Calculated properties

* orthorhombic Y3AlC3 (Pmma, orthorhombic): r²SCAN+rVV10 Al-site Vzz -4.00 ×10²¹ V/m², EFG asymmetry parameter η at the Al site 0.06, Al NQCC (absolute value) 14.2 MHz, highest-frequency Al NQR line 4.25 MHz
* RbAgHfTe3 (P21/m): r²SCAN+rVV10 Rb-site Vzz -1.85 ×10²¹ V/m², EFG asymmetry parameter η at the Rb site 0.06, Rb NQCC (absolute value) 5.98 MHz, highest-frequency Rb NQR line 2.99 MHz, Ag-site Vzz -0.80 ×10²¹ V/m², EFG asymmetry parameter η at the Ag site 0.83
* orthorhombic TlCuZrTe2S (Cmcm, orthorhombic): r²SCAN+rVV10 Zr-site Vzz -2.77 ×10²¹ V/m², EFG asymmetry parameter η at the Zr site 0.51, Zr NQCC (absolute value) 11.8 MHz, highest-frequency Zr NQR line 3.38 MHz, Te-site Vzz 10.0 ×10²¹ V/m², EFG asymmetry parameter η at the Te site 0.08
* NaTlUBr6 (P-31c): r²SCAN+U Br-site Vzz 9.74 ×10²¹ V/m², EFG asymmetry parameter η at the Br site 0.63, Br NQCC (absolute value) 72.7 MHz, highest-frequency Br NQR line 38.7 MHz
* CuMnF6 (P-1): r²SCAN+U Cu-site Vzz 30.7 ×10²¹ V/m², EFG asymmetry parameter η at the Cu site 0.03, Cu NQCC (absolute value) 163 MHz, highest-frequency Cu NQR line 81.6 MHz, Mn-site Vzz 3.79 ×10²¹ V/m², EFG asymmetry parameter η at the Mn site 0.07
* C2H3AgN4 (C2/c): r²SCAN+rVV10 Ag-site Vzz 20.0 ×10²¹ V/m², EFG asymmetry parameter η at the Ag site 0.25
* orthorhombic BaAu2SnSe4 (C222_1, orthorhombic): r²SCAN+rVV10 Ba-site Vzz 4.33 ×10²¹ V/m², EFG asymmetry parameter η at the Ba site 0.26, Ba NQCC (absolute value) 24.7 MHz, highest-frequency Ba NQR line 12.5 MHz, Sn-site Vzz -1.32 ×10²¹ V/m², EFG asymmetry parameter η at the Sn site 0.98
* trigonal Ce2AgO2S2 (P-3m1, trigonal): DFT-r2SCAN S-site Vzz 5.94 ×10²¹ V/m², EFG asymmetry parameter η at the S site 0.00, S NQCC (absolute value) 9.96 MHz, highest-frequency S NQR line 4.98 MHz
* monoclinic SrCoSeO6 (C2, monoclinic): r²SCAN+U Sr-site Vzz -8.48 ×10²¹ V/m², EFG asymmetry parameter η at the Sr site 0.05, Sr NQCC (absolute value) 62.6 MHz, highest-frequency Sr NQR line 10.4 MHz, Co-site Vzz -14.4 ×10²¹ V/m², EFG asymmetry parameter η at the Co site 0.36
* tetragonal Sr2Ga3Al5 (P-4m2, tetragonal): DFT-r2SCAN Sr-site Vzz 1.92 ×10²¹ V/m², EFG asymmetry parameter η at the Sr site 0.28, Sr NQCC (absolute value) 14.2 MHz, highest-frequency Sr NQR line 2.34 MHz
* monoclinic Ta5Ni (C2/m, monoclinic): DFT-r2SCAN Ni-site Vzz -2.73 ×10²¹ V/m², EFG asymmetry parameter η at the Ni site 0.64, Ni NQCC (absolute value) 10.7 MHz, highest-frequency Ni NQR line 5.69 MHz
* triclinic FeIn2Te3Se (P1, triclinic): r²SCAN+rVV10 Fe-site Vzz 14.0 ×10²¹ V/m², EFG asymmetry parameter η at the Fe site 0.62, Se-site Vzz -18.3 ×10²¹ V/m², EFG asymmetry parameter η at the Se site 0.53
* Ba3Zn3Si2 (Cmcm): DFT-r2SCAN Si-site Vzz 2.64 ×10²¹ V/m², EFG asymmetry parameter η at the Si site 0.38
* tetragonal YTiRu2 (P4/mmm, tetragonal): DFT-r2SCAN Ru-site Vzz 2.07 ×10²¹ V/m², EFG asymmetry parameter η at the Ru site 0.00, Ru NQCC (absolute value) 23.0 MHz, highest-frequency Ru NQR line 6.91 MHz
* orthorhombic YMn2GeN (Cmcm, orthorhombic): DFT-r2SCAN Y-site Vzz 2.13 ×10²¹ V/m², EFG asymmetry parameter η at the Y site 0.60, Mn-site Vzz 4.32 ×10²¹ V/m², EFG asymmetry parameter η at the Mn site 0.78, Mn NQCC (absolute value) 34.5 MHz, highest-frequency Mn NQR line 9.45 MHz
* Ba2ZnHfSe5 (Cmc21): r²SCAN+rVV10 Zn-site Vzz 7.27 ×10²¹ V/m², EFG asymmetry parameter η at the Zn site 0.38, Zn NQCC (absolute value) 21.5 MHz, highest-frequency Zn NQR line 6.27 MHz, Hf-site Vzz -15.9 ×10²¹ V/m², EFG asymmetry parameter η at the Hf site 0.41
* monoclinic RbFeNbS3 (P2_1/m, monoclinic): DFT-r2SCAN Nb-site Vzz -2.97 ×10²¹ V/m², EFG asymmetry parameter η at the Nb site 0.05, Nb NQCC (absolute value) 22.9 MHz, highest-frequency Nb NQR line 3.82 MHz
* trigonal NaMgGaF6 (P-31c, trigonal): DFT-r2SCAN Na-site Vzz -0.082 ×10²¹ V/m², EFG asymmetry parameter η at the Na site 0.00, Na NQCC (absolute value) 0.207 MHz, highest-frequency Na NQR line 0.104 MHz, Mg-site Vzz 0.69 ×10²¹ V/m², EFG asymmetry parameter η at the Mg site 0.00
* monoclinic Sr8TlIn2 (C2/m, monoclinic): DFT-r2SCAN Tl-site Vzz 11.3 ×10²¹ V/m², EFG asymmetry parameter η at the Tl site 0.17, In-site Vzz -7.39 ×10²¹ V/m², EFG asymmetry parameter η at the In site 0.67, In NQCC (absolute value) 138 MHz, highest-frequency In NQR line 22.1 MHz
* orthorhombic La4Ni2Ag (Cmcm, orthorhombic): DFT-r2SCAN Ni-site Vzz 6.58 ×10²¹ V/m², EFG asymmetry parameter η at the Ni site 0.16, Ni NQCC (absolute value) 25.8 MHz, highest-frequency Ni NQR line 12.9 MHz, Ag-site Vzz -1.22 ×10²¹ V/m², EFG asymmetry parameter η at the Ag site 0.42
* tetragonal HfNi2Ga5 (I4/mmm, tetragonal): DFT-r2SCAN Hf-site Vzz -1.28 ×10²¹ V/m², EFG asymmetry parameter η at the Hf site 0.00, Hf NQCC (absolute value) 104 MHz, highest-frequency Hf NQR line 22.3 MHz
* orthorhombic Ca2Ir2Pt (Immm, orthorhombic): DFT-r2SCAN Ca-site Vzz -2.84 ×10²¹ V/m², EFG asymmetry parameter η at the Ca site 0.12, Ca NQCC (absolute value) 2.80 MHz, highest-frequency Ca NQR line 0.600 MHz
* monoclinic Rb3BaCe2S6 (C2/m, monoclinic): r²SCAN+rVV10 Ba-site Vzz 9.85 ×10²¹ V/m², EFG asymmetry parameter η at the Ba site 0.05, Ba NQCC (absolute value) 56.2 MHz, highest-frequency Ba NQR line 28.1 MHz
* tetragonal LaMoMnSi2 (I-4m2, tetragonal): DFT-r2SCAN La-site Vzz -8.08 ×10²¹ V/m², EFG asymmetry parameter η at the La site 0.00, La NQCC (absolute value) 40.2 MHz, highest-frequency La NQR line 8.62 MHz, Mo-site Vzz -5.68 ×10²¹ V/m², EFG asymmetry parameter η at the Mo site 0.00
* tetragonal NaAgCu2F8 (I-4, tetragonal): r²SCAN+U Na-site Vzz 1.20 ×10²¹ V/m², EFG asymmetry parameter η at the Na site 0.00, Na NQCC (absolute value) 3.03 MHz, highest-frequency Na NQR line 1.51 MHz, Ag-site Vzz -13.2 ×10²¹ V/m², EFG asymmetry parameter η at the Ag site 0.00
* cubic K2LiZnF6 (Fm-3m, cubic): DFT-r2SCAN K-site Vzz 0.00 ×10²¹ V/m², Li-site Vzz 0.00 ×10²¹ V/m², Zn-site Vzz 0.00 ×10²¹ V/m², F-site Vzz 13.1 ×10²¹ V/m², EFG asymmetry parameter η at the F site 0.00
* tetragonal Cu2PSe4 (I-42m, tetragonal): DFT-r2SCAN Cu-site Vzz -0.94 ×10²¹ V/m², EFG asymmetry parameter η at the Cu site 0.00, Cu NQCC (absolute value) 4.98 MHz, highest-frequency Cu NQR line 2.49 MHz, P-site Vzz -0.34 ×10²¹ V/m², EFG asymmetry parameter η at the P site 0.00
* trigonal LaCrTaO6 (P-31c, trigonal): r²SCAN+U La-site Vzz -9.44 ×10²¹ V/m², EFG asymmetry parameter η at the La site 0.00, La NQCC (absolute value) 47.0 MHz, highest-frequency La NQR line 10.1 MHz, Cr-site Vzz 9.96 ×10²¹ V/m², EFG asymmetry parameter η at the Cr site 0.00
* C4H6ClCuN10 (P2/c): r²SCAN+rVV10 Cu-site Vzz 4.78 ×10²¹ V/m², EFG asymmetry parameter η at the Cu site 0.77, Cu NQCC (absolute value) 25.4 MHz, highest-frequency Cu NQR line 13.9 MHz, Cl-site Vzz 9.83 ×10²¹ V/m², EFG asymmetry parameter η at the Cl site 0.09
* monoclinic C14H20Br3IN2 (C2/c, monoclinic): r²SCAN+rVV10 N-site Vzz 2.25 ×10²¹ V/m², EFG asymmetry parameter η at the N site 0.85, N NQCC (absolute value) 1.11 MHz, highest-frequency N NQR line 1.07 MHz, I-site Vzz 160 ×10²¹ V/m², EFG asymmetry parameter η at the I site 0.01
* trigonal NaBaLaBr6 (P-31c, trigonal): r²SCAN+rVV10 Na-site Vzz -0.029 ×10²¹ V/m², EFG asymmetry parameter η at the Na site 0.00, Na NQCC (absolute value) 0.072 MHz, highest-frequency Na NQR line 0.036 MHz, Ba-site Vzz 1.34 ×10²¹ V/m², EFG asymmetry parameter η at the Ba site 0.00
* tetragonal Sr2PdAgN (P4/mmm, tetragonal): DFT-r2SCAN Sr-site Vzz -13.6 ×10²¹ V/m², EFG asymmetry parameter η at the Sr site 0.13, Sr NQCC (absolute value) 101 MHz, highest-frequency Sr NQR line 16.7 MHz, Ag-site Vzz -4.17 ×10²¹ V/m², EFG asymmetry parameter η at the Ag site 0.00